Simulation summary

According to DFT (PBEsol), CuGaSO [No. 160] (remark: doubtful: the gap is so narrow that the bands may be crossed or inverted) has a calculated band gap Eg of 0.05 eV. According to PBEsol+DMFT, RuScNa₂O₆ [No. 225] has a calculated band gap Eg of 0.00 eV. According to HLE17, YKCs₂Br₆ [No. 139] has a calculated band gap Eg of 4.83 eV. At the GAM level, Sn₅SSe₃Te [No. 107] shows a calculated band gap Eg of 0.59 eV. At the hybrid DFT (HSE06) level, Co₂LiIO₆ [No. 146] (biaxially strained by +1.5% in the (10-10) plane, cell otherwise fixed) (remark: doubtful: the k-points may have missed a band edge, or a crossing of bands) shows a calculated band gap Eg of 2.02 eV. According to hybrid DFT (HSE06), Ti₂ZrPb₃O₉ [No. 123] (under 3 GPa) has a calculated band gap Eg of 2.75 eV. At the hybrid DFT (HSE06) level, Be₂Hg₂MgTe₅ [No. 160] shows a calculated band gap Eg of 1.36 eV. At the hybrid DFT (HSE06) level, RbMg2Zn2As3 [P-4m2] shows a calculated band gap Eg of 1.53 eV. At the hybrid DFT (HSE06) level, WTe3 [Cmcm] (on the lattice of NbTe3) shows a calculated band gap Eg of 0.00 eV. At the r²SCAN0 level, CsO2Cl [Cmcm] (-3% biaxial strain in the (100) plane) shows a calculated band gap Eg of 5.30 eV. According to GW (G0W0 from r²SCAN), C8H7NO2 [P21] has a calculated band gap Eg of 4.59 eV. At the hybrid DFT (HSE06) level, CoPt₂Nb [No. 123] shows a calculated band gap Eg of 0.00 eV.